{"formula": "Sc2AsSb", "sg": "R-3m", "xc": "DFT (r2SCAN)", "density of states within about 0.4 eV of the Fermi level [states/eV per atom]": 0.167}
{"formula": "Ba2CaCu2Tl2O8", "sg": "I4/mmm", "case": "+1.6% uniaxial strain along [100]", "xc": "DFT (r2SCAN)", "density of states within about 0.4 eV of the Fermi level [states/eV per atom]": 0.139, "energy relative to the unstrained cell [meV/atom]": 1.266, "uniaxial stress, positive in tension [GPa]": 1.965}
{"formula": "Cu5Al6", "sg": "#71", "case": "at the lattice parameters of Pt5Al6", "xc": "BEEF-vdW", "density of states within about 0.4 eV of the Fermi level [states/eV per atom]": 0.330}
{"formula": "Mg2Pt9Au", "sg": "#123", "xc": "rev-vdW-DF2", "density of states within about 0.4 eV of the Fermi level [states/eV per atom]": 0.797}